{"formula": "LuCsS2", "sg": "R-3m", "case": "hole carriers", "xc": "HSE06+SOC", "maximum power factor divided by relaxation time at 300 K [×10¹⁰ W/(m K² s)]": 6.8, "maximum power factor divided by relaxation time at 600 K [×10¹⁰ W/(m K² s)]": 22, "maximum power factor divided by relaxation time at 900 K [×10¹⁰ W/(m K² s)]": 42}
{"formula": "layered monoclinic GeSe2", "case": "conduction electrons", "xc": "r2SCAN+SOC", "maximum power factor divided by relaxation time at 300 K [×10¹⁰ W/(m K² s)]": 6.4, "maximum power factor divided by relaxation time at 600 K [×10¹⁰ W/(m K² s)]": 9.7, "maximum power factor divided by relaxation time at 900 K [×10¹⁰ W/(m K² s)]": 11}